{"compound": "monoclinic Cr₃RbS₅", "space_group": "#12", "method": "r2SCAN", "enthalpy of formation [eV/atom]": -1.18}